Computed values

Task: estimate the HSEsol result for Zn₄SnP₂S₃ (I-4m2).
Answer: ΔHf -0.67 eV/atom

Q: What does r²SCAN+U give for Cu₂Ti₅O₁₁ (P1) (without spin polarization)?
A: The ΔHf is -2.78 eV/atom.

Task: estimate the r²SCAN+D4 result for HfMo6S14I4Br2Cl6 (C2/m).
Answer: ΔHf -0.91 eV/atom

Q: What does r²SCAN give for CdSnTe₂ (R-3m)?
A: The ΔHf is -0.33 eV/atom.

Task: estimate the r²SCAN result for Sc₂Hf₅NbN₈ (P4/mmm).
Answer: ΔHf -1.91 eV/atom

Q: What does r²SCAN give for GeSi₃₈BC₃₉As (P1)?
A: The ΔHf is -0.25 eV/atom.

Q: What does r²SCAN+rVV10 give for TlInTeO₆ (Cmmm)?
A: The ΔHf is -1.30 eV/atom.

Task: estimate the r²SCAN+U result for Tl₂Mo₃O₁₂ (R-3).
Answer: ΔHf -1.59 eV/atom